First-principles data

Task: estimate the HISS result for Y5Te [P4/mmm].
Answer: electronic density of states near the Fermi level (within about 0.2 eV) 1.341 states/eV per atom

Q: What does r²SCAN+SOC give for the (10-11) surface of Pt2PdSi4 [R-3m] (9.9 Å film)?
A: The electronic density of states near the Fermi level (within about 0.2 eV) is 0.404 states/eV per atom.

Task: estimate the r²SCAN+SOC result for monoclinic V3PtN(100) [C2/m] (4.4 Å film).
Answer: electronic density of states near the Fermi level (within about 0.2 eV) 0.872 states/eV per atom

Q: What does SCAN+rVV10 give for Cr2RhN [R3m]?
A: The electronic density of states near the Fermi level (within about 0.2 eV) is 0.869 states/eV per atom and the Fermi velocity averaged over the Fermi surface is 2.729 10⁵ m/s.

Task: estimate the r²SCAN+SOC result for orthorhombic Pd3In [Pmmn].
Answer: electronic density of states near the Fermi level (within about 0.2 eV) 0.377 states/eV per atom

Q: What does HSE12s give for a (10-10)-oriented film of CoAuSn4 (about 8 Å thick ({211} on the underlying cubic axes), with Sb for the outermost Sn) (remark: doubtful: a label or description may not fit the structure that was computed)?
A: The electronic density of states near the Fermi level (within about 0.2 eV) is 0.392 states/eV per atom.

Task: estimate the r²SCAN+SOC result for rhombohedral Y2Pt6Si(0001) [R-3m] (5.8 Å film).
Answer: electronic density of states near the Fermi level (within about 0.2 eV) 0.533 states/eV per atom

Task: estimate the DFT (LDA) result for a 2D slab of monoclinic WVS4 [Cm] (2 layers).
Answer: electronic density of states near the Fermi level (within about 0.2 eV) 0.498 states/eV per atom

Q: What does r²SCAN+SOC give for the (001) surface of ZrGa2Al3 [C2/c] (3.9 Å film)?
A: The electronic density of states near the Fermi level (within about 0.2 eV) is 0.404 states/eV per atom.

Task: estimate the DFT (LDA) result for MnFe3Co [Imm2] (remark: doubtful).
Answer: electronic density of states near the Fermi level (within about 0.2 eV) 1.463 states/eV per atom, spin polarization near the Fermi level -10.10 % and highest spin magnetic moment among all atomic sites 1.044 μB

Q: What does DFT (r2SCAN) give for a (010)-oriented film of Sc2NiAs (about 9 Å thick (on the ordered crystal's own axes)) (remark: doubtful: the cells may be in different spin or electronic states, so their differences needn't come from the stated change)?
A: The electronic density of states near the Fermi level (within about 0.2 eV) is 0.820 states/eV per atom.

Q: What does r²SCAN+SOC give for the (11-20) surface of TiNb2Ru3 [P-3m1] (8.8 Å film) (remark: doubtful)?
A: The electronic density of states near the Fermi level (within about 0.2 eV) is 0.586 states/eV per atom.

Q: What does DFT (r2SCAN) give for orthorhombic TiCoAs(010) [Pnma] (7.3 Å film)?
A: The electronic density of states near the Fermi level (within about 0.2 eV) is 0.812 states/eV per atom.

Task: estimate the DFT (r2SCAN) result for hexagonal Sr2CaAg6(10-10) [P6/mmm] (7.1 Å film).
Answer: electronic density of states near the Fermi level (within about 0.2 eV) 0.316 states/eV per atom

Q: What does HSE03 give for the (110) surface of BaSrIn [F-43m] (5.8 Å film)?
A: The electronic density of states near the Fermi level (within about 0.2 eV) is 1.525 states/eV per atom.

Task: estimate the r²SCAN+SOC result for orthorhombic CaPtGa2(010) [Cmcm] (5.0 Å film) (remark: doubtful).
Answer: electronic density of states near the Fermi level (within about 0.2 eV) 0.728 states/eV per atom

Q: What does DFT (r2SCAN) give for monoclinic NiAu2Sn4(001) [C2/m] (5.8 Å film) (remark: doubtful)?
A: The electronic density of states near the Fermi level (within about 0.2 eV) is 0.490 states/eV per atom.

Task: estimate the DFT (PBEsol) result for tetragonal CaFeSn3(100) [I4mm] (7.1 Å film) (remark: doubtful).
Answer: electronic density of states near the Fermi level (within about 0.2 eV) 0.863 states/eV per atom and spin polarization near the Fermi level -42.05 %

Task: estimate the DFT (LDA) result for rhombohedral ZnInF6(11-20) [R-3] (7.9 Å film).
Answer: electronic density of states near the Fermi level (within about 0.2 eV) 1.077 states/eV per atom

Q: What does DFT (PBEsol) give for rhombohedral Eu2PBr [R-3m]?
A: The electronic density of states near the Fermi level (within about 0.2 eV) is 2.455 states/eV per atom, the Fermi velocity averaged over the Fermi surface is 0.481 10⁵ m/s, the spin polarization near the Fermi level is 95.53 % and the highest spin magnetic moment among all atomic sites is 6.757 μB.

Q: What does DFT (r2SCAN) give for a (0001)-oriented film of Hf2Se (about 12 Å thick, with Ti for the outermost Hf)?
A: The electronic density of states near the Fermi level (within about 0.2 eV) is 0.510 states/eV per atom, the spin polarization near the Fermi level is 41.86 % and the highest spin magnetic moment among all atomic sites is 0.734 μB.

Task: estimate the DFT (LDA) result for a (10-11) film of FeSn (about 8 Å thick, with Pb for the outermost Sn).
Answer: electronic density of states near the Fermi level (within about 0.2 eV) 1.091 states/eV per atom, spin polarization near the Fermi level -36.97 % and highest spin magnetic moment among all atomic sites 2.155 μB

Task: estimate the r²SCAN+D3(BJ)-ATM result for rhombohedral BaPdAgZn(11-20) [R3m] (11.2 Å film).
Answer: electronic density of states near the Fermi level (within about 0.2 eV) 0.428 states/eV per atom

Task: estimate the MS-B86bl result for rhombohedral Sr2CuSi(11-20) [R3m] (4.2 Å film).
Answer: electronic density of states near the Fermi level (within about 0.2 eV) 0.654 states/eV per atom

Task: estimate the DFT (LDA) result for a (110) film of TiNb (about 14 Å thick).
Answer: electronic density of states near the Fermi level (within about 0.2 eV) 1.702 states/eV per atom

Task: estimate the HISS result for the (101) surface of Fe5PtPd4 [P4/mmm] (10.6 Å film) (remark: doubtful: the run may have ended in a false, metastable or unconverged electronic or spin state).
Answer: electronic density of states near the Fermi level (within about 0.2 eV) 0.268 states/eV per atom, spin polarization near the Fermi level -24.56 % and highest spin magnetic moment among all atomic sites 3.558 μB

Task: estimate the vdW-DF2 result for tetragonal Ti2WCu(110) [P4/mmm] (8.9 Å film).
Answer: electronic density of states near the Fermi level (within about 0.2 eV) 1.083 states/eV per atom

Q: What does DFT (r2SCAN) give for orthorhombic HfTiNbSi6(110) [Imm2] (9.1 Å film)?
A: The electronic density of states near the Fermi level (within about 0.2 eV) is 0.476 states/eV per atom.

Q: What does r²SCAN+SOC give for monoclinic La4GaSb(100) [C2/c] (12.3 Å film)?
A: The electronic density of states near the Fermi level (within about 0.2 eV) is 1.116 states/eV per atom.

Task: estimate the WC result for hexagonal NdCuSi [P63/mmc].
Answer: electronic density of states near the Fermi level (within about 0.2 eV) 1.631 states/eV per atom, spin polarization near the Fermi level 81.83 % and highest spin magnetic moment among all atomic sites 3.356 μB

Task: estimate the DFT (PBEsol) result for a (110) film of Sc3Pd2Zn (about 9 Å thick, with Ni for the outermost Pd).
Answer: electronic density of states near the Fermi level (within about 0.2 eV) 0.787 states/eV per atom

Q: What does DFT (r2SCAN) give for a (100) film of Co3PtPd2 (about 11 Å thick (on the ordered crystal's own axes), with Ir for the outermost Pd)?
A: The electronic density of states near the Fermi level (within about 0.2 eV) is 0.868 states/eV per atom, the spin polarization near the Fermi level is -64.70 % and the highest spin magnetic moment among all atomic sites is 2.196 μB.